* monoclinic HfO2 (P21/c, No. 14), H-Ca pair (H_i–Ca_Hf), μ_tot(q = +1) = 0 μB, μ_tot(q = 0) = 1 μB, q = 0 in a metastable atomic configuration: DD-r2SCAN (remark: one charge is never the lowest (negative U); the carrier changes its orbital on the way; one vibration describes it poorly; from an extrapolated curve; such barriers missed their lab check, and real ones can be far lower) Marcus barrier for electron capture in charge state +1 0.08 eV
* HfN (Fm-3m), La migration by the vacancy mechanism, on Hf's site, paired with a vacancy of Hf: optB86b-vdW on r2SCAN geometries (remark: not checked against measurements; activation energies built on it missed their lab check) activation energy for migration in three dimensions 4.50 eV, highest saddle-point energy for solute jumps, relative to the most stable solute–vacancy pair 3.53 eV
* a-Ga2O3, Ga atom (bonded to 5 O; 3.60 Å from the defect) at an O vacancy (charge 0; the missing O was bonded to 3 Ga; nearest metals Ga at 1.6 Å, Ga at 1.7 Å, Ga at 1.8 Å, Ga at 3.2 Å and Ga at 3.4 Å): r2SCAN meta-GGA (remark: such values missed their lab check; a learned potential made the glass) nuclear quadrupole coupling constant C_Q of ⁷¹Ga -13.3 MHz, EFG asymmetry parameter η 0.52
* CH3CHCH2(ads) → CH2CHCH2(ads) + H(ads) on Si-terminated PtSi(011), axes b < a < c, at an Si precoverage of 15.8 nm⁻², 1.58 nm² surface supercell: RPBE//rev-vdW-DF2 (remark: not checked against measurements; the surface itself rearranges; the layer rearranges into a lower form than its reference; an adsorbed state may be short-lived; the search may have missed a lower arrangement of the layer) reaction energy with each species adsorbed separately 0.38 eV
* Nb 5-mer on clean Ge(100) reconstructed p(2×2) with buckled dimers, lowest-lying isomer found, unreacted with the support: DFT (PBEsol) (remark: the same calculation in r2SCAN+rVV10 missed its lab check; an atom lies within the surface; rests on an intact structure that is metastable against reacting with the surface; the program warned about an electronic state) average binding energy per atom of the supported cluster, free-atom reference (positive = bound) 6.75 eV
* cubic Au (Fm-3m, No. 225), Zr_Au at the 60° 1/2⟨110⟩ dislocation, b = 1/2⟨110⟩, line direction ⟨110⟩, slip plane (111), defect spacing of 8.7 Å along the line: r2SCAN on PBEsol geometries (remark: this method missed its lab check in other metals) binding energy to the dislocation (positive = attractive) 0.00 eV
* gaseous SeI4, name: selenium tetraiodide: binary-encounter-Bethe (BEB) theory on G0W0 levels//ωB97X-D3(BJ) (remark: this method missed its lab check) maximum total electron-impact ionization cross section 27.9 Å²
* amorphous Ga-Zn-O with Ga:Zn = 5:1, O atom (bonded to 3 Ga; 3.43 Å from the defect) at interstitial H (charge -1; as a hydroxyl; nearest metals Zn at 2.5 Å, Ga at 2.5 Å, Ga at 2.5 Å, Ga at 2.6 Å and Ga at 2.8 Å): HSE06 on r2SCAN geometries (remark: such values missed their lab check; a learned potential made the glass; metals trap two of the electrons; includes a lasting rearrangement of the glass) ¹⁷O quadrupolar coupling constant C_Q 4.88 MHz
* wurtzite GaN (P63mc), Fe on Ga's site next to In on Ga's site, charge 0, spin 5/2, about Cs symmetry, nucleus: Ga with 4 N at 1.94 to 1.95 Å, 3.17 Å from the atom with the most spin, mean of 2 alike: DD-PBE0 on HSE06 geometries (remark: the isotropic part lacks core polarization) isotropic hyperfine parameter a(⁶⁹Ga) 6.76 MHz, anisotropic part (A∥ − a_iso)/2 of the ⁶⁹Ga hyperfine interaction 0.97 MHz
* B4 OZn, N-Ag pair (N_O–Ag_Zn), charge +1, spin 1/2, about Cs symmetry, nucleus: Zn with 3 O at 1.94 to 1.96 Å, 3.09 Å from the atom with the most spin, mean of 2 alike: DD-PBE0 on HSE06 geometries (remark: this charge is never the stable one; the ground state is unsure) eQV_zz/h (⁶⁷Zn) 29.6 MHz, spin density integrated over the atom's Voronoi cell -0.087 electrons
* the gas-phase silylation Rh(hfac)(CO)2 + SiHCl3 → Rh(SiCl3)(CO)2 + Hhfac, Hhfac: hexafluoroacetylacetone (enol), hfac: hexafluoroacetylacetonate: ωB97X-D3(BJ) (remark: an atom bridges the metal and another atom in the product) length of the newly formed H–O bond in the second product 0.99 Å, Mayer bond order of the new H-O bond in the second product 0.88
* wurtzite Al0.75Sc0.25N with Mg on 4.17% of the cation sites and Hf on 4.17% of the cation sites, stress-free, one quasi-random Al32Sc12Hf2Mg2N48 cell, uniform polarization reversal through the layered hexagonal structure: r2SCAN+rVV10 anion switching displacement relative to the cations (mean) 1.061 Å, average effective charge carried by an anion during switching -3.01 e